When LaCu2Zn2 (space group I4/mmm) (+3% biaxial strain in the (110) plane, other dimensions held) is calculated with r²SCAN+D3(BJ), the density of states within about 0.2 eV of the Fermi level is 0.641 states/eV per atom, the energy relative to the unstrained cell is 16.79 meV/atom and the mean in-plane stress, positive in tension is 4.691 GPa. When cubic TiCu2Al (space group Fm-3m) (uniaxially strained by +3% along [110], zero transverse strain) is calculated with LDA, the density of states within about 0.2 eV of the Fermi level is 0.421 states/eV per atom, the mean Fermi velocity is 4.979 10⁵ m/s, the energy relative to the unstrained cell is 9.769 meV/atom and the uniaxial stress, positive in tension is 7.752 GPa. We ran PET-OMat-S (machine-learned potential) on WRuNi2 (space group I-4m2) and found that its volume is 12.9 Å³ per atom. We ran r²SCAN+rVV10 on Fe2NiRu5 (space group I4/mmm) and found that its energy of formation is 0.32 eV per atom. We ran r²SCAN+rVV10 on BaB2ZrS3O3 (space group P1) and found that its mean electron mass is 2.23 electron masses. When orthorhombic In2Al3As3Sb2 (space group Imm2) is calculated with AM05, the energy of formation is -0.19 eV per atom. When monoclinic LuSbI6 (space group C2) (+2% biaxial strain in (001), no Poisson relaxation) is calculated with RS-DDH, the calculated smallest direct gap is 3.614 eV. When tetragonal Ag8Al (space group I4/mmm) (ε_biax = +3% in the (110) plane) is calculated with r²SCAN+SOC, the density of states within about 0.2 eV of the Fermi level is 0.266 states/eV per atom, the energy relative to the unstrained cell is 7.137 meV/atom and the mean in-plane stress, positive in tension is 1.505 GPa. We ran WC on wurtzite BeO (space group P63mc) (-2% biaxial strain in the (10-10) plane) and found that its energy relative to the unstrained cell is 9.277 meV/atom and its mean in-plane stress, positive in tension is -10.34 GPa. When cubic Na2ZrBr6 (space group Fm-3m) is calculated with r²SCAN+D3(BJ) (remark: doubtful), the mean electron mass is 1.28 electron masses. When Ga3Al2AsSb4 (space group Imm2) (+1.5% uniaxial strain along [010]) is calculated with PBEsol, the energy relative to the unstrained cell is 1.566 meV/atom and the uniaxial stress, positive in tension is 1.206 GPa. When rhombohedral In2Ga5P6Sb (space group R3m) is calculated with r²SCANh, the calculated smallest direct gap is 0.830 eV. When monoclinic Te4Sb3AsBr4 (space group Cm) is calculated with r²SCAN+D3(BJ), the energy of formation is -0.43 eV per atom. We ran r2SCAN on ε-tetramanganese nitride (under an applied pressure of 12 GPa) and found that its net moment is 2.50 μB per atom. Measurements on Mn4N (Pm-3m) at ambient pressure find a saturation moment per atom of 0.2 μB. We ran PBEsol on cubic PtSi2 (space group Fm-3m) and found that its lowest optical phonon at the zone centre (negative if imaginary) is 254.6 cm⁻¹. We ran HSE06 on trigonal WTa2Mo6 (space group P-31m) and found that its volume is 15.9 Å³ per atom.